Calculated properties

| Formula | System | Theory | Remark | Reaction energy of filling the O vacancy (negative if favourable) (from ½F2, charge 0 when empty and +1 when filled, Fermi level at the conduction band minimum) [eV] | Reaction energy of filling the O vacancy (negative if favourable) (from ½F2, charge +2 when empty and +1 when filled, Fermi level at the conduction band minimum) [eV] |
|---|---|---|---|---|---|
| F_O defect in melt-quenched amorphous InGaZnO4 (quench rate: 3 K/ps) | first shell of the O site before the defect is introduced: Zn at 1.99 Å, In at 2.03 and 2.05 Å | DD-PBE0 | a learned potential made the glass; not checked against measurements; one site in one model | -3.39 | -5.05 |